DFT results

Crystal, System, Functional, Remark, per-cell infrared absorption intensity for light polarized normal to the surface [km/mol]
amorphous SiO2 with a surface OH density of 4.1 nm⁻², "band of the O-H stretch of OH bonded to Si (2 modes per cell) at the reacting site before the step O-H* + O-Ru(C5H5)* → (O)2Ru* + CpH (earlier: RuCp2 binds at O-H and loses Cp as CpH), 1.5 nm² cell", PBEsol, "not checked against measurements; one small patch, and a learned potential made the glass", 45